Calculated properties

tetragonal lanthanum carbide in No. 139, nitrogen incorporated on the carbon sublattice (NC), 1 in 16; AM05; N(E) within ~0.4 eV of E_F: 0.339 states/eV per atom
MnP-type palladium monogermanide, (010) slab, 7.1 Å film; PBEsol; N(E) within ~0.4 eV of E_F: 0.435 states/eV per atom
theta-tantalum(III) nitride in No. 187; PBEsol; N(E) within ~0.4 eV of E_F: 0.058 states/eV per atom
Heusler TiAlRu2 in Fm-3m, neutral Al vacancy, 32-atom cell; SCAN (remark: doubtful); N(E) within ~0.4 eV of E_F: 0.785 states/eV per atom